Calculated properties

HSE06 predicts that O6 Sn2 Zr1 (P-31m) has a computed least direct gap of 5.02 eV.